DFT results

## Fm-3m RbCl(100)/Aea2 Si<sub>2</sub>CN<sub>4</sub>(100) stack, fit 2
r2SCAN+rVV10 results
work of separation W<sub>sep</sub>: 0.552 J/m2
shortest interatomic distance across the interface: 2.20 angstrom
interfacial dipole: -1.95 eV

## Fm-3m CaF<sub>2</sub>(110)/C2/m Al<sub>2</sub>O<sub>3</sub>(100) stack
r2SCAN+rVV10 results
work of separation W<sub>sep</sub>: 0.995 J/m2
shortest interatomic distance across the interface: 1.86 angstrom
interfacial dipole: -1.72 eV

## Fm-3m NaCl(100)/Fm-3m Li<sub>2</sub>S(110) stack
r2SCAN+rVV10 results
work of separation W<sub>sep</sub>: 0.527 J/m2
shortest interatomic distance across the interface: 2.62 angstrom
interfacial dipole: -1.35 eV

## I-42d CuAlS<sub>2</sub>(110) deposited on P-4m2 Si<sub>3</sub>Ge(112) [diamond structure (110)]
r2SCAN+rVV10 with HSE06 band edges results
valence band offset E<sub>v</sub>(CuAlS<sub>2</sub>) − E<sub>v</sub>(Si<sub>3</sub>Ge): -1.47 eV
conduction band offset E<sub>c</sub>(CuAlS<sub>2</sub>) − E<sub>c</sub>(Si<sub>3</sub>Ge): 0.839 eV

## P4/nmm SrHCl(001) on Fm-3m BaS(100)
r2SCAN+rVV10 with HSE06 band edges results
valence band offset E<sub>v</sub>(SrHCl) − E<sub>v</sub>(BaS): -1.69 eV
conduction band offset E<sub>c</sub>(SrHCl) − E<sub>c</sub>(BaS): 0.290 eV

## P42/mnm IrO2(100) on Pnma YScO3(100)
r2SCAN+rVV10 results
remark: this method failed a lab check: work of separation
work of separation W<sub>sep</sub>: 3.01 J/m2

## tetragonal ZrOsB (I4<sub>1</sub>/amd)
r2SCAN results
net spin moment: 0.00 Bohr magnetons per atom

## Pm-3m TbHg(100)/P4<sub>2</sub>/mnm SnO<sub>2</sub>(100) stack
r2SCAN+rVV10 results
remark: this method failed a lab check: work of separation
work of separation W<sub>sep</sub>: 5.14 J/m2

## P3<sub>1</sub>21 Se(10-10)/P6<sub>3</sub>/mmc BaAgSb(10-12) stack
r2SCAN+rVV10 results
work of separation W<sub>sep</sub>: 0.846 J/m2
shortest interatomic distance across the interface: 2.57 angstrom
interfacial dipole: 0.560 eV

## Im-3m Ta(110)/Fd-3m Ge(110) stack
r2SCAN+rVV10 results
shortest interatomic distance across the interface: 2.53 angstrom
interfacial dipole: 0.322 eV

## P4/nmm BiOCl(001)/I-42m Cu<sub>2</sub>CdSnS<sub>4</sub>(001) stack
r2SCAN+rVV10 results
work of separation W<sub>sep</sub>: 0.416 J/m2
shortest interatomic distance across the interface: 2.84 angstrom
interfacial dipole: -0.124 eV

## P6<sub>3</sub>/mmc Ti<sub>2</sub>AlC(0001)/Fm-3m MgO(100) stack
r2SCAN+rVV10 results
shortest interatomic distance across the interface: 2.39 angstrom
interfacial dipole: 2.84 eV

## P6<sub>3</sub>/mmc Nb<sub>4</sub>AlC<sub>3</sub>(0001)/P6<sub>3</sub>mc AlN(11-20) stack, fit 3
r2SCAN+rVV10 results
shortest interatomic distance across the interface: 2.29 angstrom
interfacial dipole: 1.12 eV

## tetragonal Hf<sub>2</sub>SiB (I4<sub>1</sub>md)
r2SCAN results
misfit strain for the best symmetry-preserving match to diamond(001): 0.7 %
minimum coincidence cell area on a diamond(001) substrate for lattice mismatch up to 2%: 13 Å²
in-plane strain for the best simple symmetry-conserving match to (001)-oriented diamond: 0.7 %
lattice-mismatch strain for the best simple fit to a diamond(001) substrate: 0.7 %

## P-3m1 MgBr<sub>2</sub>(0001)/P-3m1 Tm<sub>2</sub>O<sub>2</sub>S(0001) stack
r2SCAN+rVV10 results
work of separation W<sub>sep</sub>: 0.342 J/m2
shortest interatomic distance across the interface: 3.46 angstrom
interfacial dipole: -0.534 eV

## I4/mcm Ba<sub>3</sub>SiO<sub>5</sub>(112) deposited on P2<sub>1</sub>/c Ba<sub>2</sub>TiO<sub>4</sub>(10-1)
r2SCAN+rVV10 with HSE06 band edges results
valence band offset E<sub>v</sub>(Ba<sub>3</sub>SiO<sub>5</sub>) − E<sub>v</sub>(Ba<sub>2</sub>TiO<sub>4</sub>): 0.658 eV
conduction band offset E<sub>c</sub>(Ba<sub>3</sub>SiO<sub>5</sub>) − E<sub>c</sub>(Ba<sub>2</sub>TiO<sub>4</sub>): -0.168 eV